When an iron atom occupying a ruthenium lattice site (site 4 of 4) in Ru7Co (space group P-6m2, hexagonal) (with 3.57% iron) is calculated with DFT (r2SCAN), the D(E) averaged from about 0.4 eV below to about 0.4 eV above E_F is 0.875 states/eV per atom, the spin polarization near E_F is -5.20 %, the total spin magnetic moment of the cell is 8.7 μ_B and the max. atomic spin moment m_s is 2.892 μ_B.
When neutral interstitial tantalum in HfTaS2Te2 (space group P3m1, trigonal) (calculated in a cell of 24 atoms) is calculated with vdW-DF-C09, the D(E) averaged from about 0.4 eV below to about 0.4 eV above E_F is 0.374 states/eV per atom.